Simulation summary

| Formula | System | Functional | Remark | Result |
|---|---|---|---|---|
| H₃O⁺-promoted hydrolysis of the Si–N bond of the Si3N4 model cluster Si(OH)₃-NHSiH₃ in water | microsolvated by 2 extra waters, 1 mol/L etchant, associative route | r²SCAN-D4/SMD//B3LYP-D4 | this method missed its lab check; ωB97M-V's Si-N barriers are far below those from measured etch rates | ΔG‡(25 °C, largest rise from reactants or any earlier minimum) 31.1 kJ/mol; common logarithm of the transition-state theory (TST) rate per bond per second in 1 molar etchant at 25 °C 7.4 |
| Si-N cleavage by F⁻(aq) + NH₄⁺(aq) in Si(NH₂)(OH)₂-NH₂ (SiN cluster model) | microsolvated by 3 additional H2O, c(preassociated etchant) = 1 mol/L, associative path | PBE0-D3(BJ)/SMD//B3LYP-D4 | this method missed its lab check; ωB97M-V's Si-N barriers are far below those from measured etch rates | ΔG‡(25 °C, largest rise from reactants or any earlier minimum) 40.3 kJ/mol; log₁₀(k_TST/s⁻¹) per bond (25 °C, [preassociated etchant] = 1 M) 5.7 |
| aqueous oxidation of the Si-Si bond of SiH2-SiH2 in the ring SiH2(SiH2)4 (a cluster model of amorphous silicon) by peracetic acid | 3 additional H2O treated explicitly, etchant at 1 mol dm⁻³, oxidation in one elementary step as an alternative to the lowest route found | LC-ωPBE-D3(BJ)/SMD//B3LYP-D4 | this method missed its lab check | ΔG‡(25 °C, largest rise from reactants or any earlier minimum) 126.1 kJ/mol |
| acid hydrolysis of the Ge–Si bond in the SiGe cluster model GeH(OH)₂-SiH₃ by aqueous H₃O⁺ | plus 3 explicit H2O, etchant conc. 1 M, proceeding directly with no adduct on a path other than the lowest found | ωB97M-V/C-PCM//B3LYP-D4 | this method missed its lab check; probably too high, as the hydronium must stay beside the bond; ωB97M-V's barriers for Ge and SiGe are far above those from measured etch rates | ΔG‡(25 °C, largest rise from reactants or any earlier minimum) 215.6 kJ/mol |
| H₃PO₄-mediated W–O bond scission in the WO₃ model cluster WO₂(OH)-OWO₂OH in water | 2 extra explicit H2O, [etchant] = 1 M, incoming ligand coordinates to the metal first | ωB97M-V/SMD//B3LYP-D4 | this method missed its lab check; the metal has fewer neighbors than in many solids, so may react far more easily than its film; the metal may hold too few waters; ωB97M-V's barriers on metals are below measured ones; forms with a further bridge, which can be much lower, were left out | effective activation Gibbs energy at 25 °C (maximum rise above the lowest preceding minimum, reactants and off-path minima included) 36.5 kJ/mol; common logarithm of the transition-state theory (TST) rate per bond per second in 1 molar etchant at 25 °C 6.4 |
| HF-mediated In–P bond scission in the InP model cluster In(OH)₂(H₂O)-PH₂ in water | 4 extra explicit H2O, [etchant] = 1 M, incoming ligand coordinates to the metal first | ωB97M-V/C-PCM//B3LYP-D4 | this method missed its lab check; the metal has fewer neighbors than in many solids, so may react far more easily than its film; the metal may hold too few waters; ωB97M-V's barriers on metals are below measured ones | effective activation Gibbs energy at 25 °C (maximum rise above the lowest preceding minimum, reactants and off-path minima included) 94.8 kJ/mol; common logarithm of the transition-state theory (TST) rate per bond per second in 1 molar etchant at 25 °C -3.8 |
| aqueous Sn-O scission with H₂O₂ as the etching species (no O-O cleavage, Sn(OH)₂F-OSn(OH)₃ cluster for SnO₂) | 3 additional explicit waters, etchant concentration 1 mol L⁻¹, via initial coordination of the entering ligand to the metal, not the lowest route located | PBE0-D3(BJ)/SMD//B3LYP-D4 | this method missed its lab check; the metal has fewer neighbors than in many solids, so may react far more easily than its film; the metal may hold too few waters; ωB97M-V's barriers on metals are below measured ones; forms with a further bridge, which can be much lower, were left out | ΔG‡(25 °C, largest rise from reactants or any earlier minimum) 52.0 kJ/mol |
| Ge–Si bond cleavage in Ge(SiH₃)₃-SiH₃ (a cluster model of SiGe) by aqueous F⁻ in the presence of NH₄⁺ | 3 additional explicit water molecules, 1 M preassociated etchant, direct pathway without adduct formation | LC-ωPBE-D3(BJ)/SMD//B3LYP-D4 | this method missed its lab check; a lower path may exist; ωB97M-V's barriers for Ge and SiGe are far above those from measured etch rates | ΔG‡(25 °C, largest rise from reactants or any earlier minimum) 210.7 kJ/mol; log₁₀(k_TST/s⁻¹) per bond (25 °C, [preassociated etchant] = 1 M) -24.1 |
| aqueous cleavage of the Si-O bond of Si(OH)₂-O in the ring Si(OH)₂O(SiH₂O)₄ (a cluster model of SiO₂) by H₂PO₄⁻ | 3 added explicit waters, c(etchant) = 1 mol/L, associative path instead of the lowest path located | PBE0-D3(BJ)/SMD//B3LYP-D4 | this method missed its lab check | ΔG‡(25 °C, largest rise from reactants or any earlier minimum) 63.2 kJ/mol |
| H₃PO₄-mediated Si–O bond scission in the SiGe model cluster SiH₂(GeH₃)-OH in water | 1 M etchant, +3 explicit H2O, direct reaction, no adduct formed | ωB97M-V/SMD//B3LYP-D4 | this method missed its lab check | ΔG‡(25 °C, largest rise from reactants or any earlier minimum) 67.4 kJ/mol; common logarithm of the transition-state theory (TST) rate per bond per second in 1 molar etchant at 25 °C 1.0; log10 of the dilute-limit bimolecular TST rate constant per bond in M⁻¹ s⁻¹ at 25 °C 1.0 |
| the aqueous cleavage of the Ge-Ge bond of GeH(GeH3)2-GeH3 (a cluster model of germanium) by HF with H3O⁺ | 3 further explicit waters, etchant at 1 mol/L, its parts already together, dissociative path | ωB97M-V/SMD//B3LYP-D4 | this method missed its lab check; ωB97M-V's barriers for Ge and SiGe are far above those from measured etch rates | ΔG‡(25 °C, largest rise from reactants or any earlier minimum) 173.4 kJ/mol; log₁₀(k_TST/s⁻¹) per bond (25 °C, [preassociated etchant] = 1 M) -17.6 |
| H₃O⁺-promoted hydrolysis of the Si–N bond of the Si3N4 model cluster Si(NH₂)₃-NH₂ in water | 1 explicit waters beyond the reactants, c(etchant) = 1 mol/L, associative | PBE0-D3(BJ)/SMD//B3LYP-D4 | this method missed its lab check; with so few waters the barrier may be far off; ωB97M-V's Si-N barriers are far below those from measured etch rates | ΔG‡(25 °C, largest rise from reactants or any earlier minimum) 35.6 kJ/mol; common logarithm of the transition-state theory (TST) rate per bond per second in 1 molar etchant at 25 °C 6.6 |